Calculated properties

Calculations on Mn2BaGe2 [I4/mmm, #139] (double counting: fixed, bands: r2scan, kelvin: 600, wavelength: 5000) with r2SCAN+DMFT at 600 K with a fixed double counting, paramagnetic, from the conductivity under 0.5 eV yield a DMFT plasma frequency from the optical conductivity below 0.5 eV of 2.54 eV.
Calculations on Ni6Mg4Ge2AsO16 [R3m, #160] (u: 7.9, double counting: following, bands: r2scan, kelvin: 600, wavelength: 5000) with r2SCAN+DMFT at 600 K with U = 7.9 eV and no U on the anions, paramagnetic, from the conductivity under 0.5 eV yield a DMFT plasma frequency from the optical conductivity below 0.5 eV of 1.88 eV.
Calculations on Li5Mn3As4 [P-43m] (double counting: fixed, bands: r2scan, kelvin: 600, wavelength: 5000) with r2SCAN+DMFT at 600 K with no U on the anions and a fixed double counting, paramagnetic, from the conductivity under 0.5 eV yield a DMFT plasma frequency from the optical conductivity below 0.5 eV of 1.92 eV.
With r2SCAN+DMFT at 600 K with no U on the anions and a fixed double counting, paramagnetic, from the conductivity under 0.5 eV, we obtain for Fe3CoS4 [P-42m, #111] (double counting: fixed, bands: r2scan, kelvin: 600, wavelength: 5000) (remark: as a metal, which may be false) a DMFT plasma frequency from the optical conductivity below 0.5 eV of 2.63 eV.